CoPdAs (Pnma), (010) surface, 3.7 Å film by PET-OMat-S (machine-learned potential) -> surface energy σ 1.26 J/m²
Rh2Th (P6_3/mmc), (10-10) facet, film thickness 16.2 Å by DFT (PBEsol) -> electronic density of states near the Fermi level (within about 0.2 eV) 0.570 states/eV per atom
ordered Hf0.25Ti0.75 (Pmmm), (110) facet, film thickness 4.9 Å by DFT (PBE) -> surface energy σ 1.64 J/m²
Cu3Ni2 (C2/m), (100) facet, film thickness 7.2 Å by r2SCAN+rVV10 -> electron work function 4.85 eV
L12 Pt3Mn (Pm-3m), (111) facet, film thickness 11.2 Å by PW91 -> magnetization M 1.13 μB/atom
CuAgAs2S2 (Pmn2_1) by PET-OMat-S (machine-learned potential) (remark: without LO-TO splitting) -> highest optical phonon frequency at Γ 371 1/cm
diamond cubic Si (Fd-3m), (110) surface, 5.8 Å film, hydrogen-capped by SCAN -> E_vac − E_CBM 3.31 eV
Mo2S2SeTe (P3m1), Sb replacing Mo (Sb(Mo)) (site 4 of 4), sublattice concentration 1/12 by DFT-LDA (remark: doubtful) -> net μ_spin per cell 0.125 Bohr magnetons, largest atomic spin magnetic moment 0.092 Bohr magnetons
rutile vanadium dioxide (P4_2/mnm), (001) facet, film thickness 4.2 Å by HSE06 hybrid DFT -> largest atomic spin magnetic moment 0.959 Bohr magnetons
ordered Sn0.5Ge0.5O (P4/nmm), neutral O vacancy (V(O)) (next to 4 Ge), vs. pure elements, 32 atoms/cell by r2SCAN+rVV10 -> formation enthalpy 4.34 eV
La6TiVO12 (P-62m) by r2SCAN meta-GGA -> average volume per atom 20.2 Å3/atom
cobalt ferrite (Fd-3m) by DFT (PBE) (remark: doubtful) -> magnetization M 0.71 μB/atom [measured: saturation moment per atom = 0.529 μB (inverse spinel, extrapolated to 0 K)]
Au5Ba (P6/mmm) by DFT (PBEsol) -> E_f -0.29 eV/atom
In2BP2As (I-4m2), neutral In on the As site (In(As)), vs. pure elements, 30 atoms/cell by DFT (PBE) (remark: doubtful: it includes the strain energy of another functional's geometry) -> formation enthalpy 1.71 eV
Ca2In2O5 (Ima2), Sn substituting for In (4-fold site), 1 in 8 by DFT (PBE) (remark: doubtful) -> net μ_spin per cell 0.257 Bohr magnetons, largest atomic spin magnetic moment 0.021 Bohr magnetons
VHfGe (I4/mmm) by PET-MAD-S 1.6 (machine-learned potential) -> E_f -0.67 eV/atom